Computed values

PBEsol run on PtCo2Ni9 (P4/mmm), at a pressure of 4 GPa finished: magnetic moment = 0.77 μ_B/atom
PBEsol run on Na2BaIrO4 (I-4m2) finished: magnetic moment = 0.00 μ_B/atom
HSE06 run on LuVPO (Pmma), +1% isotropic strain within the (100) plane finished: magnetic moment = 0.00 μ_B/atom
PBEsol run on ScNb4Fe5 (P4/mmm), -1.2% uniaxial strain along [100] finished: magnetic moment = 0.29 μ_B/atom
WC run on CsScMnI6 (P312), -3% isotropic strain within the (0001) plane finished: magnetic moment = 0.56 μ_B/atom
rev-vdW-DF2 run on TiVPtS6 (Cm), -3% equibiaxial strain in (010), other strain components zero finished: magnetic moment = 0.11 μ_B/atom
OFR2 run on L12 Ni3Al, +1% isotropic strain within the (001) plane finished: magnetic moment = 0.20 μ_B/atom; vs observed: unstrained Ni3Al (L12, Pm-3m): saturation moment per atom = 0.0575 μB
PBEsol run on NiTi (P31m), uniaxial strain ε = -2% along [0001] finished: magnetic moment = 0.00 μ_B/atom
r2SCAN run on orthorhombic MnCoSi (Pnma) finished: magnetic moment = 1.32 μ_B/atom
LDA run on TiCoGe (P-62m), at 2.5 GPa finished: magnetic moment = 0.00 μ_B/atom
HSE06 run on Y5Mo2O12 (C2/m), uniaxial strain ε = +1.5% along [100] finished: magnetic moment = 0.05 μ_B/atom
HLE17 run on Ni4SnSiO8 (F-43m), parallel spin alignment finished: magnetic moment = 0.57 μ_B/atom
HSE06 run on Pt7Co (Fm-3m), on the lattice of Ru7Co finished: magnetic moment = 0.58 μ_B/atom
WC run on LaCr2AlO6 (R3) (remark: not the ground state) finished: magnetic moment = 0.60 μ_B/atom
v2-sregTM run on TiMnCo4Pb2 (P4/nmm) finished: magnetic moment = 0.88 μ_B/atom
r2SCAN run on CrRh2Sn (Fm-3m) finished: magnetic moment = 1.02 μ_B/atom
HSE06 run on Mn2ReAl5 (Amm2) finished: magnetic moment = 0.83 μ_B/atom
MS1 run on CrCoCuIn (P4/nmm) finished: magnetic moment = 1.05 μ_B/atom
LAK run on Mn2IrCo2PdGa2 (P-4m2), at a pressure of 2 GPa finished: magnetic moment = 1.21 μ_B/atom
rVV10+SOC run on NpSi2 (C2/c) finished: magnetic moment = 0.00 μ_B/atom
r2SCAN run on TiWCo5RhAl4 (Pmmm) finished: magnetic moment = 0.31 μ_B/atom
HSE06 run on MnFeRhGe (F-43m), -2.4% isotropic strain within the (111) plane (remark: doubtful: the cells may be in different spin or electronic states, so their differences needn't come from the stated change) finished: magnetic moment = 1.56 μ_B/atom
PBEsol run on FeGe2 (I4/mcm), uniaxial strain ε = +0.75% along [001] finished: magnetic moment = 0.35 μ_B/atom
LDA run on Al2Co5Ni (I4/mmm), on the lattice of Fe2Co5Ni finished: magnetic moment = 0.33 μ_B/atom
HSE06 run on ZrIrCo4 (F-43m), uniaxial strain ε = +1% along [001] finished: magnetic moment = 1.41 μ_B/atom
v2-sregTM run on Cr2TaWN4 (P3) finished: magnetic moment = 0.25 μ_B/atom
r2SCAN+rVV10 run on C4H24Cl2N8NiO8Se4 (P-1), in the C4H24Cl2N8NiO8S4 lattice finished: magnetic moment = 0.04 μ_B/atom
HSE06 run on K2NaUF6 (Fm-3m) finished: magnetic moment = 0.30 μ_B/atom
r2SCAN run on MoTlF6 (R-3) (remark: doubtful: it relaxed to a cell whose proportions differ from the given one's by over 8%) finished: magnetic moment = 0.12 μ_B/atom
WC run on RuCrSb2 (Pmc21), spins up-up-down-down finished: magnetic moment = 0.00 μ_B/atom
HSE06 run on FePt3Mg2 (P4/mmm) finished: magnetic moment = 0.67 μ_B/atom
PBEsol+SOC run on SmO2 (C2/m) finished: magnetic moment = 1.65 μ_B/atom